Computed values

## intermetallic Mg2Au9Ag (P4/mmm), Cd_Mg center, 1 out of 4
vdW-DF-C09 results
remark: doubtful: it includes the strain energy of another functional's geometry
energy of substitution: 1.03 eV

## tungsten phosphide (W3P) (I-42m)
AM05 results
DOS within ~0.4 eV of E_F: 0.586 states/eV per atom

## InGa2As3 (P1)
MS-B86bl results
computed largest spacing between adjacent energy levels near the Fermi level: 0.305 eV
computed energy gap between occupied and unoccupied states: 0.305 eV

## KMoPO5Cl (P4/nmm)
DFT (PBEsol) results
net spin moment: 0.11 Bohr magnetons per atom

## Ca2LaBiO6 (R-3)
HISS+SOC results
computed bandgap energy: 4.68 eV

## Ge7S3SeTe3 (P1)
hybrid DFT (HSE06) results
computed largest spacing between adjacent energy levels near the Fermi level: 0.303 eV
computed energy gap between occupied and unoccupied states: 0.303 eV

## (110)-oriented intermetallic Ta2AuAl surface (P4/mmm), t_film = 4.0 Å
r²SCAN+rVV10 results
work function φ: 4.16 eV

## (11-20)-oriented intermetallic Ni3Cu surface (R-3m), t_film = 7.4 Å
hybrid DFT (HSE06) results
net spin moment: 0.62 Bohr magnetons per atom

## scandium tungsten oxide (ScWO4) (Cmmm)
DFT (PBEsol) results
ΔH_f: -2.69 eV per atom

## BrCl (Cmcm)
vdW-DF results
incompressibility: 8 GPa

## intermetallic BaRhZn2 (R3m), Co_Rh center, 1 out of 8
r²SCAN+rVV10 results
DOS within ~0.4 eV of E_F: 0.517 states/eV per atom

## GeSi13 (C2), H_i⁰ center, Ge-rich limit, 56-atom supercell
DFT (r2SCAN) results
remark: doubtful: it includes the strain energy of another functional's geometry
formation energy E_f: 1.68 eV

## La3LuO6 (Pm), N substituting for O (site 1 of 6), 1 in 18
TM results
remark: doubtful
computed largest spacing between adjacent energy levels near the Fermi level: 2.064 eV

## Hf2TeSe (Pc)
DFT (r2SCAN) results
ρ_calc: 10.93 g/cm3
mean nearest-neighbour distance: 2.763 Å
lattice constant a: 5.201 Å
unit-cell edge length b: 5.194 Å
c: 6.851 Å
β (conventional cell): 112.3 °

## (110)-oriented double perovskite Ba2CaTeO6 surface, t_film = 5.9 Å
DFT (PBEsol) results
conduction band minimum below the vacuum level: 2.76 eV

## Ba2Sr2Ge2AsSe7 (P1), dopants on nearby sites
hybrid DFT (HSE06) results
minimum distance between the two arsenic atoms: 2.467 Å

## (100)-oriented intermetallic Nb3Rh7 surface (C2/m), t_film = 6.9 Å
hybrid DFT (HSE06) results
remark: doubtful: it includes the strain energy of another functional's geometry
specific surface energy: 2.53 J/m2

## Hf4Pd (I4/mmm), Nb substituting for Hf (13-fold site), 1 in 20
SOGGA results
DOS within ~0.4 eV of E_F: 1.002 states/eV per atom

## In2Si2O7 (C2/m), Fe substituting for Si, 1 in 8
hybrid DFT (HSE06) results
energy of substitution: 6.28 eV

## PtNiCu6 (C2/m)
SOGGA results
computed bandgap energy: 0.00 eV

## MgS (Pmmn), Au substituting for Mg (site 2 of 2), 1 in 24
DFT-LDA results
remark: doubtful: it includes the strain energy of another functional's geometry
energy of substitution: 4.39 eV

## intermetallic ScAuAg, (110)-oriented film, thickness ≈ 7 Å
DFT (PBEsol) results
work function φ: 4.18 eV

## (100)-oriented intermetallic CaPtAl surface (Pnma), t_film = 14.2 Å
r²SCAN+D3(BJ)-ATM+SOC results
work function φ: 4.07 eV

## Zn2OSe (I-42d), (110) surface, 3.6 Å film
PBEsol+D3(BJ) results
conduction band minimum below the vacuum level: 3.47 eV